DFT results

Q: What does PBEsol give for the Y-Mg-Zn-Ga compound Y₃MgZnGa (No. 8)?
A: The transverse speed of sound in a polycrystal is 2.548 km/s and the elastic Debye temperature is 296.4 K.

Q: What does MACE-MPA-0 (machine-learned potential) give for Cu₂CdGeSe₃S (No. 8)?
A: The transverse speed of sound in a polycrystal is 1.985 km/s and the elastic Debye temperature is 233.2 K.

Q: What does MACE-MPA-0 (machine-learned potential) give for the Ba-Zn-Hg-In compound Ba₆ZnHg₂In₃ (No. 71)?
A: The transverse speed of sound in a polycrystal is 1.668 km/s and the elastic Debye temperature is 164.1 K.

Task: estimate the PET-OMAD-S (machine-learned potential) result for ordered Mg₀.₂₅Cd₀.₂₅Zn₀.₂₅Hg₀.₂₅S (No. 82).
Answer: transverse speed of sound in a polycrystal 2.041 km/s and elastic Debye temperature 241.1 K

Q: What does MACE-MPA-0 (machine-learned potential) give for ordered Hf₀.₇₅Zr₁.₂₅Au₂In (No. 38)?
A: The transverse speed of sound in a polycrystal is 1.842 km/s and the elastic Debye temperature is 224.7 K.

Task: estimate the MACE-MPA-0 (machine-learned potential) result for Ti₃VZnAlC₂ (No. 8).
Answer: transverse speed of sound in a polycrystal 4.072 km/s and elastic Debye temperature 567.2 K

Q: What does PBEsol give for CsKLiAlH₆ (No. 216)?
A: The transverse speed of sound in a polycrystal is 2.632 km/s and the elastic Debye temperature is 369.1 K.

Q: What does PET-MAD-S 1.6 (machine-learned potential) give for the Rh-Sn-Pb compound Rh₆SnPb (No. 65)?
A: The transverse speed of sound in a polycrystal is 2.392 km/s and the elastic Debye temperature is 321.3 K.

Task: estimate the PET-OMAD-S (machine-learned potential) result for Li2Sr2AsP (Pmc21).
Answer: transverse speed of sound in a polycrystal 2.762 km/s and elastic Debye temperature 325.8 K

Q: What does PET-OMat-S (machine-learned potential) give for Ti₄CoIr₃Ge₄ (titanium cobalt iridium germanide) (No. 6)?
A: The transverse speed of sound in a polycrystal is 2.553 km/s and the elastic Debye temperature is 344.8 K.

Task: estimate the MACE-MPA-0 (machine-learned potential) result for the Mn-Co-Pd-Ni compound MnCoPd₂Ni₈ (No. 107).
Answer: transverse speed of sound in a polycrystal 3.046 km/s and elastic Debye temperature 443.4 K

Q: What does MACE-MPA-0 (machine-learned potential) give for the Hf-Ni-Ru-Zn compound HfNi₂Ru₄Zn (No. 38)?
A: The transverse speed of sound in a polycrystal is 2.210 km/s and the elastic Debye temperature is 306.5 K.

Q: What does PET-OMat-S (machine-learned potential) give for ordered Sr₃.₅Ca₀.₅NiS₆ (No. 155)?
A: The transverse speed of sound in a polycrystal is 2.606 km/s and the elastic Debye temperature is 301.5 K.

Task: estimate the EAM (force field) result for the Ti-Co-Ni-Al compound Ti₂Co₃NiAl₁₀ (No. 38) (remark: doubtful: it relaxed to a cell whose proportions differ from the given one's by over 8%).
Answer: transverse speed of sound in a polycrystal 2.950 km/s and elastic Debye temperature 394.3 K

Task: estimate the PET-OMat-S (machine-learned potential) result for Hf₂BiSb₅ (hafnium bismuth antimonide) (No. 8).
Answer: transverse speed of sound in a polycrystal 1.684 km/s and elastic Debye temperature 190.2 K

Task: estimate the EAM (force field) result for the Mo-Cu-Pt compound Mo₆CuPt (No. 200).
Answer: transverse speed of sound in a polycrystal 3.014 km/s and elastic Debye temperature 400.4 K

Q: What does Stillinger-Weber (force field) give for Hg2Zn3Se3STe (Pm)?
A: The transverse speed of sound in a polycrystal is 2.045 km/s and the elastic Debye temperature is 232.3 K.

Task: estimate the PET-OMAD-S (machine-learned potential) result for the Pd-Pt-Cu-Al compound Pd₃PtCu₂Al₂ (No. 42).
Answer: transverse speed of sound in a polycrystal 2.464 km/s and elastic Debye temperature 346.0 K

Q: What does PET-OMat-S+D3(BJ) (machine-learned potential) give for Ag₂CdSnTeS₂Se (No. 8)?
A: The transverse speed of sound in a polycrystal is 1.486 km/s and the elastic Debye temperature is 166.6 K.

Task: estimate the PBEsol result for FeCoPt4Ni2 (I4/mmm).
Answer: transverse speed of sound in a polycrystal 2.625 km/s and elastic Debye temperature 371.4 K

Q: What does MACE-MPA-0 (machine-learned potential) give for Fe₆Al₂GaB₆ (iron aluminum gallium boride) (No. 12)?
A: The transverse speed of sound in a polycrystal is 4.595 km/s and the elastic Debye temperature is 734.7 K.

Q: What does MACE-MPA-0 (machine-learned potential) give for Ti₂RuFe₂IrZnGa (No. 24)?
A: The transverse speed of sound in a polycrystal is 2.963 km/s and the elastic Debye temperature is 413.0 K.

Q: What does HSE06 give for La2YGa6 (R-3m)?
A: The transverse speed of sound in a polycrystal is 3.048 km/s and the elastic Debye temperature is 351.8 K.

Task: estimate the HSE06 result for NbCoC₂ (niobium cobalt carbide) (No. 123).
Answer: transverse speed of sound in a polycrystal 4.850 km/s and elastic Debye temperature 748.4 K